- MnFe₅Sn₂Ge₂ [Cm], [100] axis strained by +3%, remaining dimensions unchanged: DFT (PBE) net moment 1.1 μB per atom
- VSnTe₄ [P3m1]: r²SCAN+rVV10 net moment 0.3 μB per atom
- Ni₃Cu [Cmmm]: DFT (r2SCAN) net moment 0.4 μB per atom
- CoCl2 [C2/m]: HSEsol net moment 0.0 μB per atom
- MnFeO₃ [R3c]: DFT (r2SCAN) net moment 1.6 μB per atom
- Ce₂Zn₁₇ [R3̄m]: DFT (PBE) net moment 0.1 μB per atom
- VWS4 [P-6m2]: MS2 net moment 0.1 μB per atom
- Mn3ZnF8 [P-42m], -1.2% uniaxial strain along [001]: DFT (PBEsol) net moment 0.4 μB per atom